Calculated properties

compound & symmetry & system & theory & remark & result \\
\hline
Ir(hfac)(ads) + H(ads) → Ir(ads) + Hhfac(ads) on Ir(111) & - & Hhfac: hexafluoroacetylacetone (enol), hfac: hexafluoroacetylacetonate & optB88-vdW//rev-vdW-DF2 & this method puts whole depositions too far uphill & ΔE_rxn (species adsorbed separately) 0.52 eV \\
neighbouring Cd_B + V_N pair in unsupported monolayer h-BN & - & - & rev-vdW-DF2 & - & preferred charge state when the Fermi level lies at the middle of the band gap 0.00 e \\
product-side complex of the gas-phase protolysis PtF6 + HN(CH3)2 = Pt(N(CH3)2)F5 + HF & - & 2S+1 = 3 & ωB97M-V//ωB97X-D3(BJ) & not checked against measurements; strong spin-orbit coupling is left out & enthalpy at 298 K with respect to the infinitely separated reactants -348.3 kJ mol⁻¹ \\
LaAlO3 glass & - & one H2 molecule, at one cell's bottleneck, in a ring of 2 Al, 4 La and 6 O atoms, centred 1.61 Å from the nearest atom of the undisturbed glass, closest contact H to O 1.61 Å & rev-vdW-DF2 on r2SCAN+rVV10 geometries & not checked against measurements; a learned potential made the glass; bonds of the glass change; for the intact gas, which may also react with the glass & overall permeation barrier along the optimal minimum-energy path (MEP) through the glass, referenced to the isolated gas species 1.50 eV; activation energy for diffusion, from the most stable site to the top of the easiest path through the glass 1.47 eV \\
nitrogen dangling bond with two Ga neighbours and one Al neighbour plus an added F atom, near the interface of Si3N4 grown on the polar faces of Al0.25Ga0.75N & - & N-face Al0.25Ga0.75N(000-1)/Si3N4, interface no. 2, 1.1 Å on the Al0.25Ga0.75N side & hybrid DFT (HSE06) & one site in one model & net spin polarization N↑ − N↓ in charge state 0 0.00 Bohr magnetons; F–N bond length, the shortest bond of the F atom, in charge state 0 1.435 angstrom; Q(F) from IAO analysis, charge state 0 -0.21 e \\
F diffusion toward the bulk at the Cu(111) surface & - & 2.0 × 10¹⁴ F atoms/cm², migration from the most favorable site no deeper than 2.15 Å to the most favorable one 2.15–4.3 Å deep & rev-vdW-DF2 & not checked against measurements; the saddle leads to a state with a displaced host atom; not the effective barrier, as the route passes a lower minimum that would trap the atom & energy of the saddle point relative to the starting site, without zero-point energy 0.51 eV \\
solid-state BiRh(O2CCF3)4 & - & Pna2_1 molecular solid, Z = 4 & rev-vdW-DF2 & - & shortest non-bonded Rh...O distance between molecules 2.61 angstrom \\
a-Ga-Zn-O (cation ratio Ga:Zn = 1:5) & - & O atom (bonded to 1 Ga and 3 Zn; 2.72 Å from the defect) at an O vacancy (charge 0; the missing O was bonded to 2 Ga and 1 Zn; nearest metals Ga at 1.6 Å, Ga at 1.8 Å, Zn at 2.5 Å, Zn at 3.0 Å and Zn at 3.4 Å) & DFT (r2SCAN) & such values missed their lab check; a learned potential made the glass & NQCC C_Q for ¹⁷O -0.61 MHz; quadrupolar asymmetry 0.88 \\
zircon (O4SiZr) & - & O vacancy (VO), total magnetization (μB): 0 for q = +2, 1 for q = +1 & DFT (r2SCAN) & one charge is never the lowest (negative U); such energies were too low in their lab check & classical (Franck-Condon) emission energy for radiative electron capture at charge +2 0.81 eV; vertical photoionization energy for electron emission from charge state +1 5.00 eV; vertical transition energy for radiative hole capture, initial charge state +1 0.24 eV; optical ionization energy (vertical) for hole detrapping from charge +2 4.43 eV \\
sapphire (Al2O3) & - & La-O pair (La_Al–O_i), minimum-energy configuration at every charge state & DFT (r2SCAN) & not checked against measurements & E(0/2-) - E_VBM 3.43 eV; pressure coefficient of the energy separation from the VBM up to the (0/-2) level 7 meV/GPa; linear pressure coefficient of E_CBM − ε(0/-2) 43 meV/GPa \\
decomposition of adsorbed AlH(N(CH3)3) to adsorbed Al(N(CH3)3) and an adsorbed hydrogen atom on the Al/Ru-terminated (110) surface of RuAl & - & - & harmonic transition-state theory on rev-vdW-DF2 & this method missed its lab check on barriers & decadic logarithm of the forward rate coefficient in s⁻¹ at 200 °C 12.9; decadic logarithm of the forward rate coefficient in s⁻¹ at 300 °C 13.0; decadic logarithm of the forward rate coefficient in s⁻¹ at 400 °C 13.1; 300 °C reverse rate constant per site at unit coverages, log10(k/s⁻¹) 13.1 \\
otherwise H-covered Si(110) & - & band of the bend of SiH bonded to three Si (6 modes per cell) beside the reacting site before the step SiHCl3(g) → SiCl3* + H* (at two bonded surface atoms (bare Si and bare Si)), 1.3 nm² cell & rev-vdW-DF2 & - & intensity-weighted centroid of the harmonic frequencies 601 cm⁻¹ \\
bulk AgCl & Fm-3m & etch reaction AgCl(s) + TMEDA(g) → AgCl(TMEDA)(g) (TMEDA = tetramethylethylenediamine) & HSE06-D3(BJ)//r2SCAN+rVV10 & only r2SCAN+rVV10 has a lab check's verdict & overall reaction energy per removed atom 0.87 eV \\
fluorinated m-ZrO2(-111) with 18.0 F/nm² & - & reaction Zr(hfac)2* + 2 F* → Zr vacancy + ZrF2(hfac)2(g) at a top Zr atom (originally bonded to 6 F; already out on the surface, 6.4 Å from its lattice site), 1.33 nm² supercell with the surface rebuilt & HSE06-D3(BJ)//r2SCAN+rVV10 & not checked against measurements; crowded by its periodic images; the last uptake includes an O atom's return to its site; the surface has many rebuilt forms, and lower ones may exist; the surface is metastable, as it has a lower form & desorption energy (E_des) of the etch product 3.30 eV \\
cation-deficient wurtzite ZnO with 4.17% of cation sites vacant to compensate Zr on 4.17% of cation sites & - & zero stress, single Zn44Zr2O48 SQS, monodomain state & hybrid DFT (HSE06) & not checked against measurements & piezoelectric stress coefficient e33 0.81 C/m2; piezoelectric stress coefficient e31 -0.52 C/m2; piezoelectric stress coefficient e15 -0.40 C/m2; effective piezoelectric stress coefficient e31,f of a clamped film -1.00 C/m2 \\
α-cristobalite SiO2(101) with 4.9 single silanols per nm² & - & band of the rock of CH3 bonded to Si (the highest in wavenumber of 3 such; 3 modes per cell) at the reacting site before the step O-SiMe3* + Al2Me6 → O-Al2Me5* + SiMe4 (earlier: SiMe3(NMe2) binds at O-H and loses NMe2 as HNMe2), 1.6 nm² cell & r2SCAN+rVV10 & not checked against measurements & infrared intensity per cell for polarization perpendicular to the surface 18 km/mol \\
O vacancy holding one H in amorphous In-Ta oxide (In:Ta = 5:1) & - & 6 potential electron traps sampled, Fermi level at the conduction band bottom & DD-PBE0 & a learned potential made the glass; not checked against measurements; single trapped electrons weren't searched, and may be lower in hybrids & percentage of sites whose stable charge state is +1 100 % \\
distorted form of the adsorbate-free c-TaN(100) surface & - & Si atom (bonded to 2 H and N, and to N of the surface) of intact adsorbed trisilylamine, surface coverage 0.65 nm⁻² & RPBE ΔSCF on r2SCAN+rVV10 geometries & not checked against measurements; the thin slab distorts; the surface is metastable, as it has a lower form; the slab is probably too thin, so it may be 0.4 eV off; at best metastable, as a reacted form is lower; a bond of the surface opens & ΔBE(Si 2p3/2) vs. Si bonded to 3 H and N in SiH3(NSi2H6)(g) (adsorbate-free surface work function added) -2.41 eV \\
diamond-cubic Ge & Fd-3m, no. 227 & C-S pair (CGe–SGe), at the measured lattice, charge 0, C3v symmetry, local vibrational mode: the 2nd highest of 2 & DFT (r2SCAN) & - & fractional contribution of the defect's carbon atom to the kinetic energy of the mode 0.28; kinetic energy fraction of the mode localised on the largest contributor of the 3 Ge neighbours at 1.95 Å from the defect C 0.13; 2nd largest fractional contribution to the mode kinetic energy among the 3 Ge neighbours 1.95 Å away from the C of the defect 0.13; mode KE fraction on one Ge at 1.95 Å from defect C (3rd highest of 3 values) 0.13; angle between ⟨111⟩ and the displacement of the defect C atom 0 ° \\
the gas-phase dissociation Se(NEtMe)2⁻ (in loosely held pieces) → Se(NEtMe) + NEtMe⁻ & - & - & ωB97M-V//ωB97X-D3(BJ) & not checked against measurements & E_diss at 0 K 1.26 eV \\
rutile O2Sn & P42/mnm, no. 136 & Sn vacancy (VSn), total magnetization (μB): 1 for q = -3, 0 for q = -4 & HISS & an unsure charge correction; such values missed their lab check & vertical photoionization energy for electron emission from charge state -4 2.30 eV; vertical transition energy for radiative hole capture, initial charge state -4 1.75 eV \\
TiSi2O6 glass & - & one Cl2 molecule, at one cell's bottleneck, in a ring of 2 Ti, 4 Si and 6 O atoms, centred 2.27 Å from the nearest atom of the undisturbed glass, closest contact Cl to O 2.69 Å & transition-state theory on r2SCAN+rVV10 & not checked against measurements; a learned potential made the glass; bonds of the glass change; for the intact gas, which may also react with the glass; uncertain by an order of magnitude or more; a real film may be far more permeable & log10 of that cell's dilute-gas permeability in mol/(m s Pa) at 200 °C -32.0; log10 of that cell's dilute-gas permeability in mol/(m s Pa) at 400 °C -27.3; log10 of that cell's dilute-gas permeability in mol/(m s Pa) at 900 °C -22.5 \\
zinc-blende CdTe & F-43m & interstitial H next to interstitial H, charge 0, D2d symmetry, atom: one of the defect's two H, with 1 H as neighbours & DFT (r2SCAN) & - & largest principal self-force constant with all other atoms frozen 33.8 eV/Å²; intermediate principal value of the onsite force-constant tensor Φii (all other atoms clamped) 0.71 eV/Å²; smallest eigenvalue of the on-site force-constant matrix with all other atoms held fixed 0.27 eV/Å²; harmonic ZPE(H) − ZPE(D) 52 meV \\
CuAu-I ordered InGaAs2 & P-4m2 & As on Ga's site, net spin 0 μB at charge +2 and 1 μB at charge +1 & hybrid DFT (HSE06) & such values missed their lab check & E_rel (q = +2, from the q = +1 geometry) 0.17 eV; Huang-Rhys parameter for charge state +2, from the relaxed geometry of charge state +1 9.4; effective mode energy in charge state +2, one-dimensional +2/+1 configuration coordinate 17 meV; E_rel (q = +1, from the q = +2 geometry) 0.17 eV; Huang-Rhys parameter for charge state +1, from the relaxed geometry of charge state +2 9.7; effective mode energy in charge state +1, one-dimensional +2/+1 configuration coordinate 17 meV \\
zinc-blende SeZn & F-43m, no. 216 & As atom occupying a Se lattice site (AsSe), 1×10²⁰ cm⁻³ of defects in the -1 charge state, neglecting phonon-carrier scattering & r2SCAN + T-matrix and Boltzmann transport & this method missed its lab check on dopants that give free carriers; the defect's scattering is probably a little low; the change in the bonds probably reaches beyond the atoms calculated & avg. phonon-defect relaxation rate 1/τ_def (f = 0.5 THz) 0.0013 ns⁻¹; avg. phonon-defect relaxation rate 1/τ_def (f = 1 THz) 0.057 ns⁻¹; avg. phonon-defect relaxation rate 1/τ_def (f = 1.5 THz) 1.4 ns⁻¹; avg. phonon-defect relaxation rate 1/τ_def (f = 2 THz) 14 ns⁻¹; avg. phonon-defect relaxation rate 1/τ_def (f = 3 THz) 14 ns⁻¹ \\
substrate-free HfO2 film 3 cation layers thick, cut parallel to the (101) plane of the monoclinic P21/c crystal & - & before adsorption & r2SCAN on r2SCAN+rVV10 geometries & not checked against measurements; the film left that phase as it relaxed, and what it became depends on the search & surface excess energy per unit area relative to the parent crystal, averaged over both sides 1.302 J/m^2; E − E(bulk monoclinic P21/c) 1106.1 meV per cation \\
cubic AsGa & - & Ga-Li pair (Ga_As–Li_i), charge -1, C3v symmetry, local vibrational mode: the 2nd highest of 3, 2-fold degenerate & DFT (r2SCAN) & - & harmonic isotope shift for ⁷Li → ⁶Li substitution at the defect Li site 24.7 cm⁻¹ \\
wurtzite-phase Al0.67Sc0.33N in which arsenic occupies 2.08% of the anion positions & - & fully relaxed, one Al32Sc16N47As SQS, uniform switching through the layered hexagonal (P6_3/mmc) structure & r2SCAN+rVV10 & not checked against measurements & polarization reversal barrier 127.0 meV per formula unit; energy of the switched state referenced to the as-built state, dopants staying on the same sites 14.3 meV per formula unit; Ps = ΔP/2 along the c axis 107.0 μC/cm2 \\
amorphous In-Ga oxide (In:Ga = 1:5) & - & O atom (bonded to 3 Ga; 2.04 Å from the defect) at interstitial H (charge -1; as a hydroxyl; nearest metals Ga at 2.3 Å, Ga at 2.8 Å, Ga at 2.8 Å, Ga at 2.8 Å and Ga at 3.2 Å) & DFT (r2SCAN) & such values missed their lab check; a learned potential made the glass; the structure isn't a minimum in HSE06; metals trap two of the electrons, and in HSE06 such forms are almost never as stable as charge +1; the sign means little, as η is near 1 & NQCC C_Q for ¹⁷O 3.72 MHz; quadrupolar asymmetry 0.98 \\
MgO & Fm-3m, no. 225 & Li-Li pair (LiMg–LiMg), charge 0, spin 1, about D2h symmetry, nucleus: Li with 4 O at 1.99 to 2.12 Å, part of the defect, 2.38 Å from the atom with the most spin, mean of 2 alike & hybrid DFT (HSE06) & HSE06, which gave the structure, may spread the hole too far & ⁷Li principal hyperfine coupling constant of smallest magnitude -1.25 MHz; intermediate-magnitude principal component of the ⁷Li HFC tensor -2.43 MHz; A(⁷Li) principal value (largest in magnitude) -4.18 MHz \\
reaction intermediate of Si–O bond cleavage by HF2⁻ ions in water for Si(CH3)2(OH)-OSi(OH)3, a molecular cluster representing low-k SiCOH & - & 3 further explicit waters, etchant at 1 mol/L, associative path; at this point: adduct & ωB97M-V/SMD//B3LYP-D4 & - & Si-O WBO (bond to leaving group) 0.69; net atomic charge of the silicon centre from intrinsic atomic orbitals 1.70 e; intrinsic atomic orbital (IAO) charge of the departing oxygen -1.01 e; Wiberg bond index of the newly formed Si–F bond 0.42 \\
MFM capacitor at V = 0 (film: Pca21 ZrO2 (111), both electrodes: Ru (0001)) & - & 6 cation planes thick, hcp Ru strained to fit the film, abrupt single-domain model, polarization counted from cubic fluorite, polarized from bottom to top, with one O vacancy just under cation plane 3 from the bottom (by its place in the cubic fluorite), on a site that is fourfold in the bulk, one per 46 Å², neutral cell & LDA on r2SCAN+rVV10 geometries & not checked against measurements & defect formation energy of the vacancy (chemical potential from O2 at 0 K, no correction applied) 6.39 eV \\